[PBEsol] LuScVMoC4 (space group P-6m2), (0001) slab: E_surf = 2.48 J m-2
[r²SCAN] SrWON2 (space group Pna21), (001) surface (remark: may be polar): E_surf = 2.90 J m-2
[r²SCAN] dysprosium lead tin boride (Dy12Pb3SnB4) (space group Im-3m), (310) slab: E_surf = 1.33 J m-2
[r²SCAN] intermetallic CaAuGa (space group Pnma), (210) slab: E_surf = 0.92 J m-2
[r2SCAN+rVV10] intermetallic Hf2Au3 (space group I4/mmm), (001) slab: E_surf = 1.82 J m-2
[PBEsol] Ag3TeSe2 (space group Imm2), (130) slab (remark: perhaps lowered by a distortion): E_surf = 0.22 J m-2
[PBEsol] intermetallic WRe (space group P4/nmm), (001) slab: E_surf = 3.30 J m-2
[r2SCAN+rVV10] cesium titanium telluride (Cs2TiTe3) (space group Cmcm), (310) slab (remark: perhaps lowered by a distortion): E_surf = 0.28 J m-2
[r²SCAN] nickel oxide (Ni7O8) (space group Fm-3m), (311) slab (remark: may be polar): E_surf = 1.75 J m-2
[r2SCAN+U] Mn4B6O13 (space group I-43m), (110) surface, another cut (remark: may be polar): E_surf = 1.39 J m-2
[r²SCAN] chalcopyrite BeSiAs2 (space group I-42d), (101) slab: E_surf = 1.07 J m-2
[r²SCAN] vanadium silicide (VSi2) (space group F222), (001) slab: E_surf = 2.12 J m-2